Simulation summary

compound & symmetry & case & functional & remark & result \\
\hline
F in an interstitial site at the commensurate Al$_3$Sc(111)/TaN(0001) interface, TaN in the WC-type structure with N termination & - & 0.87 nm² of interface per solute atom, surface cell ratio 1:4, relative rotation 0°, residual TaN strain -1.6% / -1.6% & DFT-r2SCAN & not checked against measurements; an idealized interface, with no sites tried inside the TaN; the fracture surfaces are metastable; the conductor would break within itself first & surface segregation energy of an interstitial solute from bulk Al$_3$Sc onto the Al$_3$Sc fracture surface (< 0 when bound) -2.57 eV \\
Al$_3$Hf & I4/mmm, No. 139 & free-standing wire, 0.63 nm across and running along [001],, D0_22, 16-atom repeat unit (Al$_{12}$Hf$_4$) & PBEsol on rescaled r2SCAN geometries & this method missed its lab check on elements' work functions; partly reconstructed from the ideal cut & WF 4.10 eV \\
an O dangling bond (backed by three Hf) with F in place of the O near the interface of amorphous HfO2 on monolayer MoS2 & - & 2.0 Å into the amorphous HfO2 from interface 1 & r2SCAN+rVV10 & one site in one model; shallow levels aren't counted & energetically favored charge state across the whole bandgap of monolayer (ML) MoS$_2$ 0.00 e \\
amorphous indium gallium zinc oxide with an atomic ratio of In:Ga:Zn = 2:3:1 & - & O atom (bonded to 1 Ga and 3 Zn; 3.30 Å from the defect) at an O vacancy (charge +2; the missing O was bonded to 2 Ga and 1 Zn; nearest metals Ga at 1.7 Å, Ga at 2.3 Å, Zn at 2.5 Å, Ga at 3.4 Å and Zn at 3.7 Å) & LAK on r2SCAN geometries & such values missed their lab check; a learned potential made the glass; includes a lasting rearrangement of the glass; the sign means little, as η is near 1 & C_Q(¹⁷O) -1.82 MHz \\